Computed values

We ran r2SCAN on a slab cut parallel to the (100) plane of SrMg₂Ag₄ (about 11 Å thick (on the ordered crystal's own axes)) (remark: doubtful) and found that its density of states within about 0.2 eV of the Fermi level is 0.426 states/eV per atom.

When C substituting for N (next to 1 Hf and 5 Zr) in Hf2Zr3NbN6 (space group P4mm) (8.33% C) is calculated with r2SCAN, the lattice constant a is 3.211 Å, the lattice constant c is 13.68 Å, the mean distance from the doped site to its 6 nearest neighbours is 2.264 Å and the change in volume per atom is 0.726 %.

We ran AM05 on Pt₆SiGe (space group I4̄2m) (remark: doubtful: it includes the strain energy of another functional's geometry) and found that its energy of mixing from Pt3Ge and Pt3Si in the I4/mcm structure is 3.226 meV/atom.

When the (11-20) surface of CaCu2As2 (space group P-3m1) (6.0 Å film) is calculated with HSE06, the calculated band gap is 0.00 eV.

When ZrTa₂AlC₄ (space group P1) is calculated with N12, the energy of formation is -0.43 eV/atom.

We ran r2SCAN on BeZnTe₂ (010) (space group Cm) (10.3 Å film) and found that its surface energy is 0.35 J/m2.

We ran SevenNet-l3i5 (machine-learned potential) on TiMnRh₂ (110) (space group P4/mmm) (6.5 Å film) and found that its surface energy is 1.54 J/m2.

We ran PBEsol+DMFT on the (11-20) surface of MgSnCoF6 (space group P312) (10.6 Å film) and found that its calculated band gap is 5.57 eV.